crystal; case; theory; remark; ⁶⁹Ga isotropic hyperfine coupling [MHz]; Ga-69 dipolar hyperfine constant A_dip (A∥ = A_iso + 2A_dip) [MHz]
GaN; beryllium substitutional on gallium complexed with an iron substitutional on gallium, charge 0, spin 3, about C1 symmetry, nucleus: Ga with 4 N at 1.93 to 1.95 Å, 3.16 Å from the atom with the most spin; r2SCAN on HSE06 geometries; "a state with opposed spins is lower; not HSE06's ground state; the isotropic part lacks core polarization; in a test radical the isotropic part was over 25% off the all-electron value"; -10.3; 0.79